First-principles data

Within r²SCAN, La2Ir4Ge3Si in P-4m2 is found to have an E_f of -0.92 eV per atom. Within r2SCAN+rVV10, C13H11BrF3NO4 in P-1 is found to have an E_f of -0.46 eV per atom. Within r²SCAN, CoPrSi in P4/nmm is found to have an E_f of -0.63 eV per atom. Within r²SCAN, Al9Pd2Ba3 in Immm is found to have an E_f of -0.42 eV per atom. Within r2SCAN+rVV10, SnY4Sb2Se in P2/m is found to have an E_f of -1.44 eV per atom. Pu2MgK3O9 in P-3m1 was studied in r²SCAN, where its E_f equals -2.47 eV per atom. zinc indate (ZnIn2O4) in Pnma was studied in r²SCAN, where its E_f equals -1.72 eV per atom. Ni4Li3NaF12 in Im-3 was studied in r2SCAN+U, where its E_f equals -2.62 eV per atom. SrIrZn in Imma was studied in r²SCAN, where its E_f equals -0.30 eV per atom. BiCrGeO6 in P42nm was studied in r2SCAN+U, where its E_f equals -1.67 eV per atom. Within r²SCAN, Ga4ZnAg3Ba2 in P-4m2 is found to have an E_f of -0.31 eV per atom. Within r²SCAN, Ga7Ag5Ba in Imm2 is found to have an E_f of -0.11 eV per atom.